Computed values

rubidium hafnium bromide Rb2HfBr6 [Fm-3m, cubic]
functional: GGA-PBEsol
polycrystalline shear modulus in the Voigt-Reuss-Hill approximation: 6.69 GPa
Young's modulus (Voigt–Reuss–Hill average): 17.02 GPa
elastic stiffness constant C11: 18.87 GPa
elastic stiffness constant C12: 9.31 GPa
elastic stiffness constant C44: 8.37 GPa

CdMg3ZnS2Te3 [Cm, monoclinic]
functional: PET-OMAD-S+D3(BJ) (machine-learned potential)
polycrystalline shear modulus in the Voigt-Reuss-Hill approximation: 15.09 GPa
Young's modulus (Voigt–Reuss–Hill average): 41.06 GPa
maximum zone-centre vibrational frequency of the computational cell: 362.1 cm-1
ΔE_mix vs. Cm CdZn4S2Te3 and Cm CdMg4S2Te3: 35.00 meV atom⁻¹
Poisson's ratio (Voigt–Reuss–Hill average): 0.360
vL (polycrystal): 3.999 km/s

CuIn2PSe2 [I-4m2, tetragonal]
functional: PET-OMAD-S (machine-learned potential)
polycrystalline shear modulus in the Voigt-Reuss-Hill approximation: 23.85 GPa
Young's modulus (Voigt–Reuss–Hill average): 63.35 GPa
elastic stiffness constant C11: 102.0 GPa
elastic stiffness constant C12: 32.65 GPa
elastic stiffness constant C13: 51.57 GPa
elastic stiffness constant C33: 77.96 GPa

Si4Se7S [P3m1]
functional: LDA
polycrystalline shear modulus in the Voigt-Reuss-Hill approximation: 28.53 GPa
Young's modulus (Voigt–Reuss–Hill average): 69.85 GPa
maximum zone-centre vibrational frequency of the computational cell: 481.1 cm-1
ΔE_mix vs. P-3m1 SiS2 and P-3m1 SiSe2: 6.771 meV atom⁻¹
Poisson's ratio (Voigt–Reuss–Hill average): 0.224

B2PN [R3m, rhombohedral]
functional: GGA-PBEsol
polycrystalline shear modulus in the Voigt-Reuss-Hill approximation: 184.7 GPa
Young's modulus (Voigt–Reuss–Hill average): 433.9 GPa
elastic stiffness constant C11: 438.6 GPa
elastic stiffness constant C12: 98.57 GPa
elastic stiffness constant C13: 82.43 GPa
elastic stiffness constant C33: 613.6 GPa

Zr3MoCN3 [Amm2, orthorhombic]
functional: PET-MAD-S 1.6 (machine-learned potential)
polycrystalline shear modulus in the Voigt-Reuss-Hill approximation: 133.6 GPa
Young's modulus (Voigt–Reuss–Hill average): 335.0 GPa
Poisson's ratio (Voigt–Reuss–Hill average): 0.254
vL (polycrystal): 7.381 km/s
S-wave velocity of the polycrystalline material: 4.238 km/s
Debye temperature from elastic constants: 615.2 K

calcium magnesium bismuth chloride CaMgBiCl [R-3m, rhombohedral]
functional: PET-OMAD-S+D3(BJ) (machine-learned potential)
polycrystalline shear modulus in the Voigt-Reuss-Hill approximation: 23.49 GPa
Young's modulus (Voigt–Reuss–Hill average): 59.42 GPa
elastic stiffness constant C11: 67.44 GPa
elastic stiffness constant C12: 32.34 GPa
elastic stiffness constant C13: 26.67 GPa
elastic stiffness constant C33: 72.69 GPa

yttrium scandium phosphide YScP2 [P4/mmm, tetragonal]
functional: GGA-PBEsol
polycrystalline shear modulus in the Voigt-Reuss-Hill approximation: 63.63 GPa
Young's modulus (Voigt–Reuss–Hill average): 156.3 GPa
maximum zone-centre vibrational frequency of the computational cell: 338.1 cm-1
ΔE_mix vs. Fm-3m ScP and Fm-3m YP: 51.72 meV atom⁻¹
Poisson's ratio (Voigt–Reuss–Hill average): 0.228
vL (polycrystal): 6.689 km/s

YHI2 [P63/mmc]
functional: optB88-vdW
polycrystalline shear modulus in the Voigt-Reuss-Hill approximation: 17.32 GPa
Young's modulus (Voigt–Reuss–Hill average): 43.37 GPa
elastic stiffness constant C11: 84.85 GPa
elastic stiffness constant C12: 22.54 GPa
elastic stiffness constant C13: 9.31 GPa

Sn5SSe4 [I4/mmm, tetragonal]
functional: HSE
polycrystalline shear modulus in the Voigt-Reuss-Hill approximation: 30.86 GPa
Young's modulus (Voigt–Reuss–Hill average): 77.58 GPa
elastic stiffness constant C11: 92.89 GPa
elastic stiffness constant C12: 54.98 GPa
elastic stiffness constant C13: 12.15 GPa
elastic stiffness constant C33: 134.6 GPa

HgAl4Sb4S [R3m, rhombohedral]
functional: PET-OMat-S (machine-learned potential)
polycrystalline shear modulus in the Voigt-Reuss-Hill approximation: 24.74 GPa
Young's modulus (Voigt–Reuss–Hill average): 63.23 GPa
elastic stiffness constant C11: 83.49 GPa
elastic stiffness constant C12: 29.49 GPa
elastic stiffness constant C13: 26.51 GPa
elastic stiffness constant C33: 94.86 GPa

B2CTe [I-42d, tetragonal]
functional: GGA-PBEsol
polycrystalline shear modulus in the Voigt-Reuss-Hill approximation: 143.4 GPa
Young's modulus (Voigt–Reuss–Hill average): 337.3 GPa
elastic stiffness constant C11: 342.9 GPa
elastic stiffness constant C12: 61.45 GPa
elastic stiffness constant C13: 109.8 GPa
elastic stiffness constant C33: 314.2 GPa

BaB2SiTe6 [P1, triclinic]
functional: GGA-PBEsol
polycrystalline shear modulus in the Voigt-Reuss-Hill approximation: 16.80 GPa
Young's modulus (Voigt–Reuss–Hill average): 42.74 GPa
Poisson's ratio (Voigt–Reuss–Hill average): 0.272
vL (polycrystal): 3.077 km/s
S-wave velocity of the polycrystalline material: 1.723 km/s

ZnBe4S2Se3 [Imm2, orthorhombic]
functional: GGA-PBEsol
polycrystalline shear modulus in the Voigt-Reuss-Hill approximation: 49.85 GPa
Young's modulus (Voigt–Reuss–Hill average): 124.5 GPa
Poisson's ratio (Voigt–Reuss–Hill average): 0.249
vL (polycrystal): 6.112 km/s
S-wave velocity of the polycrystalline material: 3.534 km/s

HfH2SeS [C2/m]
functional: HSE06+D3(BJ)
polycrystalline shear modulus in the Voigt-Reuss-Hill approximation: 15.61 GPa
Young's modulus (Voigt–Reuss–Hill average): 37.39 GPa
ΔE_mix vs. C2/m HfH2Se2 and C2/m HfH2S2: 0.300 meV atom⁻¹
Poisson's ratio (Voigt–Reuss–Hill average): 0.198
vL (polycrystal): 2.842 km/s
S-wave velocity of the polycrystalline material: 1.744 km/s

MgAg2GeS4 [I-4, tetragonal]
functional: PET-OMAD-S (machine-learned potential)
polycrystalline shear modulus in the Voigt-Reuss-Hill approximation: 16.54 GPa
Young's modulus (Voigt–Reuss–Hill average): 45.56 GPa
elastic stiffness constant C11: 76.03 GPa
elastic stiffness constant C12: 56.61 GPa
elastic stiffness constant C13: 54.01 GPa
elastic stiffness constant C33: 75.97 GPa

SrEuCu2As2 [P-3m1]
functional: PET-OMat-S (machine-learned potential)
polycrystalline shear modulus in the Voigt-Reuss-Hill approximation: 42.22 GPa
Young's modulus (Voigt–Reuss–Hill average): 102.2 GPa
elastic stiffness constant C11: 140.2 GPa
elastic stiffness constant C12: 36.20 GPa
elastic stiffness constant C13: 28.53 GPa
elastic stiffness constant C33: 81.95 GPa

K3AgBr3I [Cm]
functional: GGA-PBEsol
polycrystalline shear modulus in the Voigt-Reuss-Hill approximation: 6.22 GPa
Young's modulus (Voigt–Reuss–Hill average): 16.21 GPa
Poisson's ratio (Voigt–Reuss–Hill average): 0.302
vL (polycrystal): 2.499 km/s
S-wave velocity of the polycrystalline material: 1.331 km/s

HfMoSe2Te2 [P-3m1, trigonal]
functional: rVV10
polycrystalline shear modulus in the Voigt-Reuss-Hill approximation: 25.15 GPa
Young's modulus (Voigt–Reuss–Hill average): 61.55 GPa
elastic stiffness constant C11: 105.2 GPa
elastic stiffness constant C12: 17.62 GPa
elastic stiffness constant C13: 16.75 GPa
elastic stiffness constant C33: 45.89 GPa

RuCuZn2 [P4/mmm]
functional: MACE-MPA-0 (machine-learned potential)
polycrystalline shear modulus in the Voigt-Reuss-Hill approximation: 60.80 GPa
Young's modulus (Voigt–Reuss–Hill average): 160.8 GPa
elastic stiffness constant C11: 212.8 GPa
elastic stiffness constant C12: 106.2 GPa
elastic stiffness constant C13: 138.4 GPa
elastic stiffness constant C33: 169.3 GPa

intermetallic HfTi3Zn2 [P4mm, tetragonal]
functional: PET-OMat-S (machine-learned potential)
polycrystalline shear modulus in the Voigt-Reuss-Hill approximation: 49.08 GPa
Young's modulus (Voigt–Reuss–Hill average): 127.2 GPa
elastic stiffness constant C11: 158.9 GPa
elastic stiffness constant C12: 62.32 GPa
elastic stiffness constant C13: 91.63 GPa
elastic stiffness constant C33: 126.0 GPa

Cd2Be2SSe3 [Amm2]
functional: PET-MAD-S 1.6 (machine-learned potential)
polycrystalline shear modulus in the Voigt-Reuss-Hill approximation: 29.36 GPa
Young's modulus (Voigt–Reuss–Hill average): 76.38 GPa
Poisson's ratio (Voigt–Reuss–Hill average): 0.301
vL (polycrystal): 4.577 km/s
S-wave velocity of the polycrystalline material: 2.443 km/s
Debye temperature from elastic constants: 291.8 K

vanadium copper arsenide VCuAs [P4/nmm, tetragonal]
functional: PET-OMat-S (machine-learned potential)
polycrystalline shear modulus in the Voigt-Reuss-Hill approximation: 42.58 GPa
Young's modulus (Voigt–Reuss–Hill average): 113.5 GPa
elastic stiffness constant C11: 143.4 GPa
elastic stiffness constant C12: 85.48 GPa
elastic stiffness constant C13: 85.20 GPa
elastic stiffness constant C33: 248.5 GPa

MgZnAl [I4mm]
functional: PET-MAD-S 1.6 (machine-learned potential)
polycrystalline shear modulus in the Voigt-Reuss-Hill approximation: 28.20 GPa
Young's modulus (Voigt–Reuss–Hill average): 72.88 GPa
elastic stiffness constant C11: 98.86 GPa
elastic stiffness constant C12: 36.60 GPa
elastic stiffness constant C13: 37.12 GPa
elastic stiffness constant C33: 106.8 GPa

GdGeO [C2/m, monoclinic]
functional: GGA-PBEsol
polycrystalline shear modulus in the Voigt-Reuss-Hill approximation: 62.78 GPa
Young's modulus (Voigt–Reuss–Hill average): 155.9 GPa
maximum zone-centre vibrational frequency of the computational cell: 471.2 cm-1
largest on-site spin moment: 6.808 Bohr magnetons
Poisson's ratio (Voigt–Reuss–Hill average): 0.242
vL (polycrystal): 4.918 km/s

intermetallic OsGaIn [I4mm, tetragonal]
functional: GGA-PBEsol
polycrystalline shear modulus in the Voigt-Reuss-Hill approximation: 85.82 GPa
Young's modulus (Voigt–Reuss–Hill average): 217.8 GPa
elastic stiffness constant C11: 256.9 GPa
elastic stiffness constant C12: 144.6 GPa
elastic stiffness constant C13: 107.9 GPa
elastic stiffness constant C33: 200.4 GPa

CoNi3Cu2In2 [Fmmm]
functional: PET-OMat-S (machine-learned potential)
polycrystalline shear modulus in the Voigt-Reuss-Hill approximation: 60.73 GPa
Young's modulus (Voigt–Reuss–Hill average): 159.7 GPa
maximum zone-centre vibrational frequency of the computational cell: 260.0 cm-1
Poisson's ratio (Voigt–Reuss–Hill average): 0.315
vL (polycrystal): 4.933 km/s
S-wave velocity of the polycrystalline material: 2.564 km/s

CsGeSbCl6 [P312, trigonal]
functional: PET-OMAD-S (machine-learned potential)
polycrystalline shear modulus in the Voigt-Reuss-Hill approximation: 3.99 GPa
Young's modulus (Voigt–Reuss–Hill average): 10.86 GPa
elastic stiffness constant C11: 23.33 GPa
elastic stiffness constant C12: 15.28 GPa
elastic stiffness constant C13: 9.59 GPa
elastic stiffness constant C33: 12.15 GPa

scandium oxide Sc4O [Pm-3m, cubic]
functional: MACE-MPA-0 (machine-learned potential)
polycrystalline shear modulus in the Voigt-Reuss-Hill approximation: 44.97 GPa
Young's modulus (Voigt–Reuss–Hill average): 112.3 GPa
elastic stiffness constant C11: 104.5 GPa
elastic stiffness constant C12: 59.42 GPa
elastic stiffness constant C44: 71.17 GPa
Poisson's ratio (Voigt–Reuss–Hill average): 0.249

Mg2GeSiP4 [I-4, tetragonal]
functional: MACE-MPA-0 (machine-learned potential)
polycrystalline shear modulus in the Voigt-Reuss-Hill approximation: 28.67 GPa
Young's modulus (Voigt–Reuss–Hill average): 76.61 GPa
elastic stiffness constant C11: 119.6 GPa
elastic stiffness constant C12: 70.16 GPa
elastic stiffness constant C13: 66.13 GPa
elastic stiffness constant C33: 79.91 GPa

FeAsS [P21/c]
functional: GGA-PBEsol
polycrystalline shear modulus in the Voigt-Reuss-Hill approximation: 130.3 GPa
Young's modulus (Voigt–Reuss–Hill average): 309.4 GPa
Poisson's ratio (Voigt–Reuss–Hill average): 0.187
vL (polycrystal): 7.223 km/s
S-wave velocity of the polycrystalline material: 4.480 km/s

TiIr [Cmmm]
functional: PET-OMat-S (machine-learned potential)
polycrystalline shear modulus in the Voigt-Reuss-Hill approximation: 71.05 GPa
Young's modulus (Voigt–Reuss–Hill average): 191.9 GPa
Poisson's ratio (Voigt–Reuss–Hill average): 0.351
vL (polycrystal): 4.835 km/s
S-wave velocity of the polycrystalline material: 2.318 km/s
Debye temperature from elastic constants: 314.1 K